First-principles data

At the HSE06 level, Al4PAs2Sb (space group Cm) shows a theoretical E_gap of 1.56 eV.

At the PBE level, neutral P_B in BP (space group I-4m2) (biaxially strained by +1.6% in the (001) plane, supercell of 32 atoms, phosphorus-rich) shows a defect formation energy of 2.56 eV.

At the PBEsol level, neutral Mg_I in a sheet of MgI2 (36-atom supercell) shows a theoretical largest energy gap near the Fermi level of 1.646 eV and a theoretical E_LUMO − E_HOMO of 0.748 eV.

At the PBEsol level, Al_Si in H2ZnSiO4 (space group Pm) (1-in-4 replacement) shows a cell parameter a of 4.319 Å, a lattice parameter b of 2.825 Å, a c of 4.877 Å, a doped-site bond distance d_avg, averaged over the 6 nearest neighbours of 1.927 Å and a relative change in volume per atom of 0.630 %.

At the PET-OMat-S (machine-learned potential) level, the (11-20) facet of PtAg (space group P-6m2) (8.4 Å thick layer) shows a surface formation energy of 1.37 J/m^2.

At the optB88-vdW level, CdHg3STe3 (space group Pmm2) shows a mean atomic volume of 32.7 Å³/atom.

At the HSE06 level, Na2ThF6 (space group P-62m) shows a theoretical lowest direct bandgap of 9.163 eV.

According to PBEsol, the (001) facet of α-cristobalite SiO2 (space group P4_12_12) (7.1 Å thick layer) has an ionization energy of 7.80 eV. As measured, SiO2 (amorphous) has an ionisation energy of 9.4 eV.